When Coᵢ diffusion in hexagonal MoC (P6̄m2, No. 187) is calculated with PBEsol on r2SCAN geometries (remark: not checked against measurements), the migration barrier (within the (001) plane) is 1.93 eV, the upper bound on the migration barrier (in all three dimensions) is 4.31 eV and the solution energy at the highest saddle (against bulk Co) is 7.02 eV.
When V_Al–V_Ti complex in tetragonal Al₃Ti (I4/mmm, No. 139) (D0_22 structure) is calculated with r²SCAN (remark: this method missed its lab check on diffusion in compounds; uses lower magnetic states in which it wasn't relaxed), the migration barrier (in the basal plane) is 1.43 eV and the activation energy of diffusion, formation plus migration (in the basal plane, stoichiometric crystal at 300 °C) is 4.88 eV.
We ran r²SCAN on Ag migration by the interstitial mechanism in WN (Pm-3m) (remark: not checked against measurements) and found that its migration barrier (in all three dimensions) is 3.81 eV, its solution energy at the highest saddle (against bulk Ag) is 8.95 eV, its energy of the true interstitial above the lowest form, where it takes a host atom's site is 0.55 eV and its migration barrier as a true interstitial, never resting on a host atom's site is 3.26 eV.
When Tiᵢ diffusion in tetragonal WSi₂ (I4/mmm, No. 139) is calculated with PBEsol on r2SCAN geometries (remark: not checked against measurements), the migration barrier (within the (001) plane) is 0.99 eV and the upper bound on the migration barrier (in all three dimensions) is 2.94 eV.
We ran PBEsol on migration of the S_O–V_O pair in corundum (Al₂O₃) (path: the lowest for long-range travel, charge +2) (remark: not checked against measurements) and found that its migration barrier is 2.28 eV.
When Brᵢ diffusion in diamond cubic Si (path: the lowest for long-range travel, charge +1) is calculated with HSE06 (remark: a change of spin could lower the barrier), the migration barrier is 1.75 eV.
When Al on Hf's site paired with one Hf vacancy in Al3Hf (I4/mmm) (D022 structure) is calculated with r²SCAN (remark: this method missed its lab check on diffusion in compounds; its lowest form is 2 × Hf vacancy plus Al interstitial), the migration barrier (in the basal plane) is 3.12 eV, the activation energy of diffusion, formation plus migration (in the basal plane, stoichiometric crystal at 300 °C) is 7.31 eV, the migration barrier counted from the lowest metastable state on its path (in the basal plane) is 2.80 eV, the migration barrier (along c) is 4.78 eV, the activation energy of diffusion, formation plus migration (along c, stoichiometric crystal at 300 °C) is 8.97 eV and the migration barrier counted from the lowest metastable state on its path (along c) is 4.46 eV.
When an aluminum vacancy (VAl) in tetragonal Os₂Al₃ (I4/mmm, No. 139) is calculated with r²SCAN (remark: this method missed its lab check on diffusion in compounds; uses lower magnetic states in which it wasn't relaxed), the migration barrier (in the basal plane) is 0.99 eV, the activation energy of diffusion, formation plus migration (in the basal plane, stoichiometric crystal at 300 °C) is 3.52 eV, the migration barrier (along c) is 2.21 eV and the activation energy of diffusion, formation plus migration (along c, stoichiometric crystal at 300 °C) is 4.74 eV.
When Bᵢ diffusion in monoclinic ordered Hf₀.₅Zr₀.₅O₂ (Pc, No. 7) (an ordered alloy, path: the lowest for long-range travel along one line, charge +3) is calculated with HSE06 (remark: not checked against measurements), the migration barrier is 0.75 eV.
We ran PBEsol on Agᵢ diffusion in ferroelectric orthorhombic HfO₂ (path: the lowest for long-range travel along one line, charge 0) (remark: not checked against measurements) and found that its migration barrier is 1.05 eV.
We ran r²SCAN on the Al adatom on Al/Sc-terminated C15 Al2Sc(110) (unreconstructed surface, lowest-energy termination) (remark: this method missed its lab check on pure metals' adatoms; uses lower magnetic states in which it wasn't relaxed; this ideal face wouldn't be stable in equilibrium) and found that its migration barrier (along [-110]) is 1.78 eV.
When a silicon vacancy (VSi) in orthorhombic Rh₂Si (Pnma, No. 62) is calculated with r²SCAN (remark: this method missed its lab check on diffusion in compounds; a lower path may exist), the migration barrier (along b) is 2.92 eV, the activation energy of diffusion, formation plus migration (along b, stoichiometric crystal at 300 °C) is 4.35 eV, the migration barrier (along c) is 3.16 eV and the activation energy of diffusion, formation plus migration (along c, stoichiometric crystal at 300 °C) is 4.59 eV.